DFT results

## intermetallic CaYZn₁₀ in Pmmm
r2SCAN meta-GGA results
nearest neighbours (Zn–Zn): 2.57 Å
nearest neighbours (Ca–Zn): 3.04 Å
nearest neighbours (Y–Zn): 3.06 Å

## La6RuSb2 in P-62m
r2SCAN+rVV10 results
nearest neighbours (La–Ru): 2.94 Å
nearest neighbours (La–Sb): 3.37 Å

## C₈H₆N₄O₈ in P2₁/c
r2SCAN+rVV10 results
nearest neighbours (C–H): 1.08 Å
nearest neighbours (O–N): 1.20 Å
nearest neighbours (C–N): 1.32 Å
nearest neighbours (C–O): 1.35 Å

## cerium europium fluoride CeEuF₆ in Fm3̄m
r2SCAN meta-GGA results
nearest neighbours (Ce–F): 2.25 Å
nearest neighbours (Eu–F): 2.30 Å

## Ba₆GeO₂ in C2/m
r2SCAN+rVV10 results
nearest neighbours (Ba–O): 2.50 Å
nearest neighbours (Ba–Ge): 3.28 Å

## intermetallic Nb₃Ru in Fm3̄m
r2SCAN meta-GGA results
nearest neighbours (Nb–Nb): 2.78 Å
nearest neighbours (Nb–Ru): 2.78 Å

## C₁₅H₁₄INO in P2₁
r2SCAN+rVV10 results
nearest neighbours (C–H): 1.08 Å
nearest neighbours (C–O): 1.36 Å
nearest neighbours (C–N): 1.37 Å
nearest neighbours (C–C): 1.38 Å
nearest neighbours (C–I): 2.11 Å

## Cs₂F₄OTe in Cmcm
r2SCAN meta-GGA results
nearest neighbours (Te–O): 1.80 Å
nearest neighbours (Te–F): 2.08 Å
nearest neighbours (Cs–F): 2.94 Å